Calculations on B₄P₂AsSb (No. 160) (at p = 12 GPa) with OFR2 yield a computed bandgap energy of 0.19 eV. Calculations on C₂INO (No. 2) (at p = 8 GPa) with rMGGAC yield a computed bandgap energy of 1.28 eV. Calculations on tin indium oxide (Sn₃InO) (No. 221) (+2% biaxial strain in (001), no Poisson relaxation) with DFT-PBEsol yield a computed bandgap energy of 0.00 eV. With HSEsol, we obtain for FrK4Br5 (Immm) a computed bandgap energy of 5.06 eV. With DD-RSH-CAM, we obtain for aluminum monosulfide (No. 194) (at p = 6 GPa) a computed bandgap energy of 2.17 eV. With DFT (LDA), we obtain for TaGeAs (No. 153) a computed bandgap energy of 0.00 eV. Calculations on LiZnSeCl (No. 160) with DFT-r2SCAN yield a computed bandgap energy of 2.68 eV. Calculations on NaC₂O₂ (No. 12) with GW (G₀W₀@PBEsol) yield a computed bandgap energy of 4.98 eV.